the aqueous cleavage of the Si-O bond of Si(OH)2F-OSi(OH)3 (a cluster model of SiO2) by H2F3⁻, 3 further explicit waters, etchant at 1 mol/L, associative path
functional: r²SCAN-D4/SMD//B3LYP-D4
remark: this method missed its lab check
Gibbs energy of the reactant complex relative to the separated reactants (25 °C): -20.7 kJ/mol

aqueous HfF$_3$-OHf(OH)$_3$ + F⁻ reaction (Hf–O cleavage, HfO$_2$ cluster model), 3 additional explicit water molecules, 1 M etchant, pathway in which the metal first binds the incoming group
functional: PBE0-D3(BJ)/SMD//B3LYP-D4
remark: this method missed its lab check; includes the metal's uptake of water; the metal may hold too few waters; forms with a further bridge, which can be much lower, were left out
Gibbs energy of the reactant complex relative to the separated reactants (25 °C): -77.5 kJ/mol
Gibbs energy of the first transition state relative to the separated reactants (Hf-F forms, 25 °C): -52.6 kJ/mol
Gibbs energy of the intermediate relative to the separated reactants (with the bond whole and a new group other than water on the metal, 25 °C): -135.4 kJ/mol
Gibbs energy of the second transition state relative to the separated reactants (Hf-O breaks, 25 °C): -69.6 kJ/mol
Gibbs energy of the product complex relative to the separated reactants (25 °C): -100.5 kJ/mol

Si–N bond cleavage by aqueous OH⁻ in the silicon nitride cluster model Si(NH$_2$)$_3$-NH$_2$, 2 added explicit waters, c(etchant) = 1 mol/L, along the associative path
functional: LC-ωPBE-D3(BJ)/SMD//B3LYP-D4
remark: this method missed its lab check
Gibbs energy of the reactant complex relative to the separated reactants (25 °C): 27.8 kJ/mol
Gibbs energy of the first transition state relative to the separated reactants (Si-O forms and H transfer, 25 °C): 79.0 kJ/mol
Gibbs energy of the first intermediate relative to the separated reactants (adduct, 25 °C): 46.2 kJ/mol
Gibbs energy of the second intermediate relative to the separated reactants (adduct, 25 °C): 29.5 kJ/mol
Gibbs energy of the third transition state relative to the separated reactants (Si-N breaks, 25 °C): 38.6 kJ/mol
Gibbs energy of the product complex relative to the separated reactants (25 °C): -24.5 kJ/mol

Si-C bond breaking by aqueous F⁻ etchant on SiC or SiCO (both represented by the SiF$_3$-C(SiH$_3$)$_3$ cluster), 3 added explicit waters, c(etchant) = 1 mol/L, along the associative path
functional: LC-ωPBE-D3(BJ)/SMD//B3LYP-D4
remark: this method missed its lab check
Gibbs energy of the reactant complex relative to the separated reactants (25 °C): 38.9 kJ/mol
Gibbs energy of the first intermediate relative to the separated reactants (adduct, 25 °C): -9.4 kJ/mol
Gibbs energy of the second transition state relative to the separated reactants (Si-O forms, 25 °C): 6.8 kJ/mol
Gibbs energy of the second intermediate relative to the separated reactants (adduct, 25 °C): 1.9 kJ/mol
Gibbs energy of the third intermediate relative to the separated reactants (with the bond broken and a new group on the center, 25 °C): 77.6 kJ/mol
Gibbs energy of the fourth transition state relative to the separated reactants (3 H transfers, 25 °C): 78.7 kJ/mol

HF$_2$⁻ attack on a TaO(OH)$_2$-OTaO(OH)$_2$ cluster representing Ta$_2$O$_5$ with Ta–O bond rupture in aqueous medium, no extra explicit H2O, [etchant] = 1 M, pathway where the new group coordinates to the metal first
functional: PBE0-D3(BJ)/SMD//B3LYP-D4
remark: this method missed its lab check; includes the metal's uptake of water; the metal may hold too few waters; with so few waters the separated reactants lie too high, so the etchant seems too reactive; forms with a further bridge, which can be much lower, were left out
Gibbs energy of the reactant complex relative to the separated reactants (25 °C): -3.9 kJ/mol
Gibbs energy of the first transition state relative to the separated reactants (Ta-F forms and H transfer, 25 °C): 8.6 kJ/mol
Gibbs energy of the first intermediate relative to the separated reactants (with the bond whole and a new group other than water on the metal, 25 °C): -46.4 kJ/mol
Gibbs energy of the second intermediate relative to the separated reactants (with the bond whole and a new group other than water on the metal, 25 °C): -95.9 kJ/mol
Gibbs energy of the product complex relative to the separated reactants (25 °C): -56.3 kJ/mol

NH$_3$-facilitated splitting of the Si–N linkage of Si(NHSiH$_3$)(NH$_2$)$_2$-NH$_2$ (a molecular model of silicon nitride) by water in aqueous media, 3 added explicit waters, c(etchant) = 1 mol/L, along the associative path
functional: ωB97M-V/C-PCM//B3LYP-D4
remark: this method missed its lab check
Gibbs energy of the reactant complex relative to the separated reactants (25 °C): 32.2 kJ/mol
Gibbs energy of the first transition state relative to the separated reactants (Si-O forms and H transfer, 25 °C): 78.6 kJ/mol
Gibbs energy of the first intermediate relative to the separated reactants (adduct, 25 °C): 73.7 kJ/mol
Gibbs energy of the second transition state relative to the separated reactants (H transfer, 25 °C): 76.0 kJ/mol
Gibbs energy of the second intermediate relative to the separated reactants (adduct, 25 °C): 18.5 kJ/mol
Gibbs energy of the third intermediate relative to the separated reactants (adduct, 25 °C): 13.7 kJ/mol

aqueous-phase reaction in which HO$_2$⁻ oxidizes the Ge-Ge bond of the germanium model cluster GeH$_2$(GeH$_3$)-GeH$_3$, extra explicit H2O: 4, etchant: 1 mol/L, mechanism: one-step oxidation
functional: r²SCAN-D4/SMD//B3LYP-D4
remark: this method missed its lab check
Gibbs energy of the reactant complex relative to the separated reactants (25 °C): 18.9 kJ/mol
Gibbs energy of the transition state relative to the separated reactants (2 Ge-O bonds form, Ge-Ge breaks, O-O breaks and H transfer, 25 °C): 82.9 kJ/mol
Gibbs energy of the product complex relative to the separated reactants (25 °C): -318.5 kJ/mol

NH$_3$-assisted hydrolysis of the Ge-H bond in GeH(SiH$_3$)$_2$-H, a SiGe cluster model, in water, 3 additional explicit water molecules, 1 M etchant, direct pathway without adduct formation
functional: PBE0-D3(BJ)/SMD//B3LYP-D4
remark: this method missed its lab check
Gibbs energy of the reactant complex relative to the separated reactants (25 °C): 28.3 kJ/mol
Gibbs energy of the transition state relative to the separated reactants (Ge-O forms, Ge-H breaks and H transfer, 25 °C): 135.3 kJ/mol
Gibbs energy of the product complex relative to the separated reactants (25 °C): 35.9 kJ/mol

cleavage of the Si–O bond in Si(CH$_3$)(OH)$_2$-OSiH$_3$, a molecular model of low-k organosilicate glass, by the OH⁻ ion in water, no additional explicit waters, 1 M etchant, associative pathway
functional: ωB97M-V/C-PCM//B3LYP-D4
remark: this method missed its lab check; with so few waters the separated reactants lie too high, so the etchant seems too reactive
Gibbs energy of the reactant complex relative to the separated reactants (25 °C): -66.2 kJ/mol
Gibbs energy of the first transition state relative to the separated reactants (Si-O forms, 25 °C): -13.0 kJ/mol
Gibbs energy of the intermediate relative to the separated reactants (adduct, 25 °C): -44.5 kJ/mol
Gibbs energy of the second transition state relative to the separated reactants (Si-O breaks, 25 °C): -36.2 kJ/mol
Gibbs energy of the product complex relative to the separated reactants (25 °C): -70.0 kJ/mol

the aqueous cleavage of the Sc-O bond of Sc(OH)2(H2O)-OSi(OH)3 (a cluster model of a silicate of Sc) by H3PO4, 3 further explicit waters, etchant at 1 mol/L, a path on which the metal first binds the new group
functional: PBE0-D3(BJ)/SMD//B3LYP-D4
remark: this method missed its lab check; includes the metal's uptake of water; the metal may hold too few waters; forms with a further bridge, which can be much lower, were left out
Gibbs energy of the reactant complex relative to the separated reactants (25 °C): -82.8 kJ/mol
Gibbs energy of the first transition state relative to the separated reactants (Sc-O forms, 25 °C): -58.1 kJ/mol
Gibbs energy of the first intermediate relative to the separated reactants (with the bond whole and a new group other than water on the metal, 25 °C): -115.2 kJ/mol
Gibbs energy of the second transition state relative to the separated reactants (H transfer, 25 °C): -76.4 kJ/mol
Gibbs energy of the second intermediate relative to the separated reactants (with the bond whole and a new group other than water on the metal, 25 °C): -78.2 kJ/mol
Gibbs energy of the third transition state relative to the separated reactants (Sc-O breaks, 25 °C): -67.8 kJ/mol

aqueous cleavage of the Si-O bond of Si(OH)2-O in the ring Si(OH)2O(SiH2O)2 (a cluster model of strained SiO2) by HF2⁻ with NH4⁺, with 3 extra water molecules treated explicitly, 1 mol L⁻¹ preassembled etchant, via an associative pathway
functional: LC-ωPBE-D3(BJ)/SMD//B3LYP-D4
remark: this method missed its lab check
Gibbs energy of the reactant complex relative to the separated reactants (25 °C): 10.9 kJ/mol
Gibbs energy of the first transition state relative to the separated reactants (Si-F forms and H transfer, 25 °C): 41.9 kJ/mol
Gibbs energy of the intermediate relative to the separated reactants (adduct, 25 °C): 27.2 kJ/mol
Gibbs energy of the second transition state relative to the separated reactants (Si-O breaks and 2 H transfers, 25 °C): 59.7 kJ/mol
Gibbs energy of the product complex relative to the separated reactants (25 °C): 2.5 kJ/mol

breaking of the Si–O bond of Si(OH)$_2$–O by HF accompanied by HCl in aqueous solution, in the Si(OH)$_2$O(SiH$_2$O) ring representing strained SiO$_2$, with 3 extra water molecules treated explicitly, 1 mol L⁻¹ preassembled etchant, via an associative pathway
functional: ωB97M-V/SMD//B3LYP-D4
remark: this method missed its lab check
Gibbs energy of the reactant complex relative to the separated reactants (25 °C): 15.8 kJ/mol
Gibbs energy of the first transition state relative to the separated reactants (Si-F forms, 25 °C): 27.4 kJ/mol
Gibbs energy of the product complex relative to the separated reactants (25 °C): -107.9 kJ/mol

Ge-O bond cleavage in Ge(OH)$_3$-OGe(OH)$_3$ by (COOH)2(aq), with Ge(OH)$_3$-OGe(OH)$_3$ as a model cluster for GeO$_2$, 3 added explicit waters, c(etchant) = 1 mol/L, along the associative path
functional: PBE0-D3(BJ)/SMD//B3LYP-D4
remark: this method missed its lab check
Gibbs energy of the reactant complex relative to the separated reactants (25 °C): 13.1 kJ/mol
Gibbs energy of the first transition state relative to the separated reactants (Ge-O forms, 25 °C): 49.3 kJ/mol
Gibbs energy of the first intermediate relative to the separated reactants (adduct, 25 °C): 32.3 kJ/mol
Gibbs energy of the second intermediate relative to the separated reactants (adduct, 25 °C): 20.7 kJ/mol
Gibbs energy of the third transition state relative to the separated reactants (Ge-O forms and H transfer, 25 °C): 43.8 kJ/mol
Gibbs energy of the third intermediate relative to the separated reactants (adduct, 25 °C): 4.8 kJ/mol

Si(SiH$_3$)(OH)$_2$-H cluster (silicon model) with its Si-H bond oxidized by H$_2$O$_2$ and F⁻ in aqueous solution, 3 more explicit waters, c(etchant) = 1 mol/L, etchant preassembled, oxidation in multiple steps
functional: PBE0-D3(BJ)/SMD//B3LYP-D4
remark: this method missed its lab check
Gibbs energy of the reactant complex relative to the separated reactants (25 °C): -2.8 kJ/mol
Gibbs energy of the first transition state relative to the separated reactants (Si-O forms and 2 H transfers, 25 °C): 83.2 kJ/mol
Gibbs energy of the intermediate relative to the separated reactants (adduct, 25 °C): 38.9 kJ/mol
Gibbs energy of the second transition state relative to the separated reactants (H-O forms, Si-H breaks, O-O breaks and 2 H transfers, 25 °C): 81.6 kJ/mol
Gibbs energy of the product complex relative to the separated reactants (25 °C): -436.2 kJ/mol

aqueous-phase F⁻ attack that cleaves the Si–N bond of the SiN_x model cluster SiF$_3$-N(SiH$_3$)$_2$, 1 extra explicit H2O, 1 M etchant, associative mechanism
functional: ωB97M-V/C-PCM//B3LYP-D4
remark: this method missed its lab check; with so few waters the separated reactants lie too high, so the etchant seems too reactive
Gibbs energy of the reactant complex relative to the separated reactants (25 °C): 33.1 kJ/mol
Gibbs energy of the first intermediate relative to the separated reactants (adduct, 25 °C): -77.7 kJ/mol
Gibbs energy of the second transition state relative to the separated reactants (Si-O forms, 25 °C): -51.3 kJ/mol
Gibbs energy of the second intermediate relative to the separated reactants (adduct, 25 °C): -51.6 kJ/mol
Gibbs energy of the third transition state relative to the separated reactants (H transfer, 25 °C): -7.6 kJ/mol
Gibbs energy of the third intermediate relative to the separated reactants (adduct, 25 °C): -66.1 kJ/mol

Si–N bond cleavage by water, assisted by acetic acid, in the aqueous phase for the silicon nitride cluster Si(NHSiH$_3$)$_2$F–NHSiH$_3$, 3 added explicit waters, c(etchant) = 1 mol/L, along the associative path
functional: LC-ωPBE-D3(BJ)/SMD//B3LYP-D4
remark: this method missed its lab check
Gibbs energy of the reactant complex relative to the separated reactants (25 °C): 21.6 kJ/mol
Gibbs energy of the first transition state relative to the separated reactants (Si-O forms, 25 °C): 44.7 kJ/mol
Gibbs energy of the first intermediate relative to the separated reactants (adduct, 25 °C): 34.7 kJ/mol
Gibbs energy of the second transition state relative to the separated reactants (H transfer, 25 °C): 38.9 kJ/mol
Gibbs energy of the second intermediate relative to the separated reactants (adduct, 25 °C): 27.4 kJ/mol
Gibbs energy of the third intermediate relative to the separated reactants (adduct, 25 °C): 11.6 kJ/mol

aqueous cleavage of the Si-N bond of Si(SiH3)3-NHSiH3 (a cluster model of silicon-rich nitride) by acid hydrolysis with H3O⁺, 3 added explicit waters, c(etchant) = 1 mol/L, along the associative path
functional: ωB97M-V/SMD//B3LYP-D4
remark: this method missed its lab check
Gibbs energy of the reactant complex relative to the separated reactants (25 °C): 23.8 kJ/mol
Gibbs energy of the intermediate relative to the separated reactants (adduct, 25 °C): 31.0 kJ/mol
Gibbs energy of the product complex relative to the separated reactants (25 °C): -17.4 kJ/mol

NH$_3$-assisted hydrolysis of the Ge–Si bond in the SiGe cluster model GeH(SiH$_3$)(OH)-SiH$_3$ in aqueous solution, 3 added explicit waters, c(etchant) = 1 mol/L, along the associative path
functional: PBE0-D3(BJ)/SMD//B3LYP-D4
remark: this method missed its lab check
Gibbs energy of the reactant complex relative to the separated reactants (25 °C): 14.7 kJ/mol
Gibbs energy of the first intermediate relative to the separated reactants (adduct, 25 °C): 53.4 kJ/mol
Gibbs energy of the second transition state relative to the separated reactants (Ge-Si breaks, 25 °C): 119.3 kJ/mol
Gibbs energy of the second intermediate relative to the separated reactants (with the bond broken and a new group on the center, 25 °C): 107.8 kJ/mol
Gibbs energy of the third transition state relative to the separated reactants (H transfer, 25 °C): 115.2 kJ/mol
Gibbs energy of the product complex relative to the separated reactants (25 °C): 14.6 kJ/mol

aqueous cleavage of the Si-O bond of the silicon oxynitride cluster model Si(NH$_2$)$_3$-OSiH$_3$ by OH⁻ with N(CH$_3$)$_4$⁺, with 3 extra water molecules treated explicitly, 1 mol L⁻¹ preassembled etchant, via an associative pathway
functional: PBE0-D3(BJ)/SMD//B3LYP-D4
remark: this method missed its lab check
Gibbs energy of the reactant complex relative to the separated reactants (25 °C): 15.2 kJ/mol
Gibbs energy of the first transition state relative to the separated reactants (Si-O forms and H transfer, 25 °C): 58.7 kJ/mol
Gibbs energy of the intermediate relative to the separated reactants (adduct, 25 °C): 21.3 kJ/mol
Gibbs energy of the second transition state relative to the separated reactants (Si-O breaks, 25 °C): 41.3 kJ/mol
Gibbs energy of the product complex relative to the separated reactants (25 °C): -14.2 kJ/mol

Si(NHSiH$_3$)F$_2$-NHSiH$_3$ + N(CH$_3$)$_4$⁺/OH⁻ reaction in water (Si–N cleavage, silicon nitride cluster model), with 3 extra water molecules treated explicitly, 1 mol L⁻¹ preassembled etchant, via an associative pathway
functional: r²SCAN-D4/SMD//B3LYP-D4
remark: this method missed its lab check
Gibbs energy of the reactant complex relative to the separated reactants (25 °C): 17.8 kJ/mol
Gibbs energy of the first intermediate relative to the separated reactants (adduct, 25 °C): -52.0 kJ/mol
Gibbs energy of the second transition state relative to the separated reactants (H transfer, 25 °C): -11.4 kJ/mol
Gibbs energy of the second intermediate relative to the separated reactants (adduct, 25 °C): -10.6 kJ/mol
Gibbs energy of the product complex relative to the separated reactants (25 °C): -79.0 kJ/mol

Ge-Ge bond cleavage by HF in the germanium cluster model GeH$_2$(GeH$_3$)-GeH$_3$ in water, +1 explicit H2O, [etchant] = 1 M, direct attack, no adduct formed
functional: ωB97M-V/SMD//B3LYP-D4
remark: this method missed its lab check
Gibbs energy of the reactant complex relative to the separated reactants (25 °C): 24.8 kJ/mol
Gibbs energy of the transition state relative to the separated reactants (Ge-F forms, Ge-Ge breaks and H transfer, 25 °C): 201.1 kJ/mol
Gibbs energy of the product complex relative to the separated reactants (25 °C): 23.3 kJ/mol

aqueous cleavage of the Si-N bond of Si(OPO(OH)2)(OH)2-NHSiH3 (a cluster model of nitride in phosphoric acid) by two HF, with 3 extra water molecules treated explicitly, 1 mol L⁻¹ preassembled etchant, via an associative pathway
functional: ωB97M-V/C-PCM//B3LYP-D4
remark: this method missed its lab check
Gibbs energy of the reactant complex relative to the separated reactants (25 °C): 0.7 kJ/mol
Gibbs energy of the first transition state relative to the separated reactants (Si-F forms, 25 °C): 33.3 kJ/mol
Gibbs energy of the first intermediate relative to the separated reactants (adduct, 25 °C): 4.7 kJ/mol
Gibbs energy of the second transition state relative to the separated reactants (H transfer, 25 °C): 11.2 kJ/mol
Gibbs energy of the second intermediate relative to the separated reactants (adduct, 25 °C): -39.5 kJ/mol
Gibbs energy of the third transition state relative to the separated reactants (Si-N breaks, 25 °C): -12.8 kJ/mol

reaction in which HF cleaves the B–O bond of the borosilicate glass model fragment B(OH)$_2$-OSi(OH)$_3$ in an aqueous medium, 4 added explicit waters, c(etchant) = 1 mol/L, along the associative path
functional: ωB97M-V/C-PCM//B3LYP-D4
remark: this method missed its lab check
Gibbs energy of the reactant complex relative to the separated reactants (25 °C): 29.6 kJ/mol
Gibbs energy of the first transition state relative to the separated reactants (B-F forms, 25 °C): 56.7 kJ/mol
Gibbs energy of the first intermediate relative to the separated reactants (adduct, 25 °C): 28.1 kJ/mol
Gibbs energy of the second transition state relative to the separated reactants (H transfer, 25 °C): 41.5 kJ/mol
Gibbs energy of the second intermediate relative to the separated reactants (adduct, 25 °C): 33.6 kJ/mol
Gibbs energy of the third transition state relative to the separated reactants (B-O breaks, 25 °C): 38.1 kJ/mol

aqueous-phase oxidation of the Si-Si bond of SiF$_3$-Si(SiH$_3$)$_2$GeH$_3$ (SiGe cluster model) by PAA, microsolvated by 3 additional H2O, c(etchant) = 1 mol/L, oxidation in multiple steps
functional: LC-ωPBE-D3(BJ)/SMD//B3LYP-D4
remark: this method missed its lab check
Gibbs energy of the reactant complex relative to the separated reactants (25 °C): 28.3 kJ/mol
Gibbs energy of the first transition state relative to the separated reactants (Si-O forms and H transfer, 25 °C): 31.3 kJ/mol
Gibbs energy of the intermediate relative to the separated reactants (adduct, 25 °C): 25.5 kJ/mol
Gibbs energy of the second transition state relative to the separated reactants (Si-O forms, Si-Si breaks, O-O breaks and H transfer, 25 °C): 59.0 kJ/mol
Gibbs energy of the product complex relative to the separated reactants (25 °C): -484.3 kJ/mol

the aqueous cleavage of the Si-H bond of SiH2(CH3)-H (a cluster model of hydrogen-rich SiC or SiCO) by HF2⁻, 3 further explicit waters, etchant at 1 mol/L, associative path
functional: ωB97M-V/SMD//B3LYP-D4
remark: this method missed its lab check
Gibbs energy of the reactant complex relative to the separated reactants (25 °C): 28.0 kJ/mol
Gibbs energy of the first transition state relative to the separated reactants (Si-F forms, 25 °C): 80.1 kJ/mol
Gibbs energy of the intermediate relative to the separated reactants (adduct, 25 °C): 74.8 kJ/mol
Gibbs energy of the product complex relative to the separated reactants (25 °C): -58.0 kJ/mol

Si-Si bond-breaking attack of OH⁻(aq) on the Si(SiH$_3$)(OH)$_2$-SiH$_3$ cluster model of silicon, 1 extra explicit H2O, 1 M etchant, associative mechanism
functional: PBE0-D3(BJ)/SMD//B3LYP-D4
remark: this method missed its lab check; with so few waters the separated reactants lie too high, so the etchant seems too reactive
Gibbs energy of the reactant complex relative to the separated reactants (25 °C): -32.4 kJ/mol
Gibbs energy of the first transition state relative to the separated reactants (Si-O forms and 2 H transfers, 25 °C): 14.6 kJ/mol
Gibbs energy of the first intermediate relative to the separated reactants (adduct, 25 °C): -17.7 kJ/mol
Gibbs energy of the second transition state relative to the separated reactants (Si-Si breaks, 25 °C): -10.4 kJ/mol
Gibbs energy of the second intermediate relative to the separated reactants (with the bond broken and a new group on the center, 25 °C): -44.7 kJ/mol
Gibbs energy of the third transition state relative to the separated reactants (H transfer, 25 °C): -37.3 kJ/mol

the aqueous cleavage of the Si-N bond of SiF3-NHSiH3 (a cluster model of silicon nitride) by HF, 1 further explicit water, etchant at 1 mol/L, associative path
functional: PBE0-D3(BJ)/SMD//B3LYP-D4
remark: this method missed its lab check
Gibbs energy of the reactant complex relative to the separated reactants (25 °C): 23.2 kJ/mol
Gibbs energy of the first transition state relative to the separated reactants (Si-F forms and H transfer, 25 °C): 34.5 kJ/mol
Gibbs energy of the first intermediate relative to the separated reactants (adduct, 25 °C): 31.1 kJ/mol
Gibbs energy of the second transition state relative to the separated reactants (H transfer, 25 °C): 52.3 kJ/mol
Gibbs energy of the second intermediate relative to the separated reactants (adduct, 25 °C): -25.5 kJ/mol
Gibbs energy of the third transition state relative to the separated reactants (Si-O forms, 25 °C): -12.6 kJ/mol

cleavage of the Si–N bond of the silicon nitride cluster model Si(OH)$_3$-NHSiH$_3$ by HF in aqueous solution, 4 added explicit waters, c(etchant) = 1 mol/L, along the associative path
functional: LC-ωPBE-D3(BJ)/SMD//B3LYP-D4
remark: this method missed its lab check
Gibbs energy of the reactant complex relative to the separated reactants (25 °C): 23.0 kJ/mol
Gibbs energy of the first transition state relative to the separated reactants (Si-F forms, 25 °C): 56.1 kJ/mol
Gibbs energy of the intermediate relative to the separated reactants (adduct, 25 °C): -4.7 kJ/mol
Gibbs energy of the second transition state relative to the separated reactants (Si-N breaks, 25 °C): 11.6 kJ/mol
Gibbs energy of the product complex relative to the separated reactants (25 °C): -26.0 kJ/mol

aqueous-phase scission of the aluminum–nitrogen bond in Al(NH$_2$)$_2$(NH$_3$)-NHAl(NH$_2$)$_2$(NH$_3$) (a molecular model for AlN) by H$_3$PO$_4$, 3 additional explicit water molecules, 1 M etchant, pathway in which the metal first binds the incoming group
functional: LC-ωPBE-D3(BJ)/SMD//B3LYP-D4
remark: this method missed its lab check; includes the metal's uptake of water; the metal may hold too few waters; forms with a further bridge, which can be much lower, were left out
Gibbs energy of the reactant complex relative to the separated reactants (25 °C): -356.4 kJ/mol
Gibbs energy of the first transition state relative to the separated reactants (Al-O forms, 25 °C): -338.0 kJ/mol
Gibbs energy of the intermediate relative to the separated reactants (with the bond whole and a new group other than water on the metal, 25 °C): -402.1 kJ/mol
Gibbs energy of the second transition state relative to the separated reactants (Al-N breaks, 25 °C): -340.2 kJ/mol
Gibbs energy of the product complex relative to the separated reactants (25 °C): -442.6 kJ/mol

the aqueous cleavage of the Sn-O bond of Sn(CH3)(OH)2-OSn(OH)2CH3 (a cluster model of a tin-oxo resist) by H3PO4, 3 further explicit waters, etchant at 1 mol/L, a path on which the metal first binds the new group
functional: ωB97M-V/SMD//B3LYP-D4
remark: this method missed its lab check; includes the metal's uptake of water; the metal may hold too few waters; forms with a further bridge, which can be much lower, were left out
Gibbs energy of the reactant complex relative to the separated reactants (25 °C): -42.5 kJ/mol
Gibbs energy of the first transition state relative to the separated reactants (Sn-O forms, 25 °C): -21.2 kJ/mol
Gibbs energy of the intermediate relative to the separated reactants (with the bond whole and a new group other than water on the metal, 25 °C): -50.9 kJ/mol
Gibbs energy of the product complex relative to the separated reactants (25 °C): -43.2 kJ/mol

HO$_2$⁻-mediated oxidation of the Si-Si bond of SiF$_3$-SiF$_3$ (cluster model for Si) in water, microsolvated by 3 additional H2O, c(etchant) = 1 mol/L, oxidation in multiple steps
functional: ωB97M-V/C-PCM//B3LYP-D4
remark: this method missed its lab check
Gibbs energy of the reactant complex relative to the separated reactants (25 °C): 28.3 kJ/mol
Gibbs energy of the first transition state relative to the separated reactants (Si-O forms, 25 °C): 24.7 kJ/mol
Gibbs energy of the first intermediate relative to the separated reactants (adduct, 25 °C): -117.2 kJ/mol
Gibbs energy of the second transition state relative to the separated reactants (Si-O forms, 25 °C): -104.8 kJ/mol
Gibbs energy of the second intermediate relative to the separated reactants (adduct, 25 °C): -109.2 kJ/mol
Gibbs energy of the third transition state relative to the separated reactants (Si-O forms, Si-Si breaks, O-O breaks and 3 H transfers, 25 °C): -82.8 kJ/mol

HF$_2$⁻ attack on a Hf(OH)$_3$-OHf(OH)$_3$ cluster representing HfO$_2$ with Hf–O bond rupture in aqueous medium, 6 additional explicit water molecules, 1 M etchant, pathway in which the metal first binds the incoming group
functional: ωB97M-V/SMD//B3LYP-D4
remark: this method missed its lab check; includes the metal's uptake of water; the metal may hold too few waters; forms with a further bridge, which can be much lower, were left out
Gibbs energy of the reactant complex relative to the separated reactants (25 °C): -132.2 kJ/mol
Gibbs energy of the first transition state relative to the separated reactants (Hf-F forms, 25 °C): -100.2 kJ/mol
Gibbs energy of the first intermediate relative to the separated reactants (with the bond whole and a new group other than water on the metal, 25 °C): -155.2 kJ/mol
Gibbs energy of the second transition state relative to the separated reactants (Hf-F forms, 25 °C): -132.9 kJ/mol
Gibbs energy of the second intermediate relative to the separated reactants (with the bond whole and a new group other than water on the metal, 25 °C): -191.7 kJ/mol
Gibbs energy of the third transition state relative to the separated reactants (Hf-O breaks, 25 °C): -135.9 kJ/mol